{"formula": "Ge4IrNi", "sg": "P4/mmm, no. 123", "xc": "r2SCAN", "remark": "without LO-TO splitting", "highest zone-center phonon frequency [cm⁻¹]": 235}
{"formula": "Mg2S3Sr", "sg": "P-3m1, no. 164", "xc": "WC", "mean electron effective mass [electron masses]": 0.43}
{"formula": "LiZrBi", "sg": "P4/nmm", "case": "on the lattice of ScZrBi", "xc": "WC", "density of states within about 0.2 eV of the Fermi level [states/eV per atom]": 1.038}
{"formula": "AgAuCl4Zn", "sg": "I-4, no. 82", "xc": "r2SCAN", "mean electron effective mass [electron masses]": 0.37}
{"formula": "Mg2TeS", "sg": "Pm", "xc": "vdW-DF-cx", "energy of mixing from MgS and MgTe in the R3m structure [meV/atom]": 30.60}
{"formula": "Au2AgIn2Sn", "sg": "P-4m2", "case": "-2.25% biaxial strain in the (001) plane", "xc": "HSE12s", "remark": "doubtful", "energy relative to the unstrained cell [meV/atom]": 5.507}
{"formula": "GaIn3S2SeTe", "sg": "Pm, no. 6", "xc": "optB88-vdW", "formation energy [eV per atom]": -0.53}
{"formula": "Fe2Gd", "sg": "F-43m, no. 216", "xc": "PBEsol+SOC", "computed band gap [eV]": 0.00}
{"formula": "As4CdGa2Ge", "sg": "I-42m, no. 121", "xc": "MACE-MPA-0 (machine-learned potential)", "volume [Å³ per atom]": 25.1}
{"formula": "PRbSe3", "sg": "Immm, no. 71", "xc": "PBEsol", "remark": "doubtful", "mean electron effective mass [electron masses]": 0.75}
{"formula": "Hf6Se3Te", "sg": "Amm2, no. 38", "case": "at the lattice parameters of Ti6TeSe3", "xc": "SCAN", "density of states within about 0.2 eV of the Fermi level [states/eV per atom]": 0.372}
{"formula": "InSe2Y", "sg": "R-3m, no. 166", "xc": "PBEsol", "remark": "without LO-TO splitting", "highest zone-center phonon frequency [cm⁻¹]": 202}